Computed values

[DFT (r2SCAN)] ordered Sn₀.₅Ge₀.₅O₂ in P2/c: lattice constant a = 4.554 Å, lattice constant b = 5.515 Å, lattice constant c = 4.991 Å, density = 6.771 g/cm³, mean distance to the nearest neighbour = 1.904 Å, β of the conventional cell = 92.53 °